| Crystal | Symmetry | Method | Conduction-band effective mass [m_e] |
|---|---|---|---|
| C₁₆H₁₄O₂S | P1̄ | r2SCAN+rVV10 | 9.90 |
| TcHBrCl₆ | P1 | r2SCAN+rVV10 | 16.00 |
| RbNaRuO4 | P21/m | r²SCAN | 29.00 |
| PuO(AsO4) | C2/c | r²SCAN | 41.00 |
| Mg₂Cr₂O₇ | C2/m | r2SCAN+U | 2.50 |
| Li₂UNbO₆ | P2₁/c | r2SCAN+U | 1.50 |
| AgAs₁₅ | P1̄ | r2SCAN+rVV10 | 0.48 |
| C₁₄H₁₁ClN₂O | P1̄ | r2SCAN+rVV10 | 5.10 |
| Pb₂P₂S₆ | P2₁/c | r²SCAN | 0.73 |
| Rb₄Ta₂S₁₁ | Pca2₁ | r2SCAN+rVV10 | 2.30 |
| AgCo2GaF8 | C2/m | r2SCAN+U | 0.50 |
| CaCd₂F₆ | P4₂/mnm | r²SCAN | 0.54 |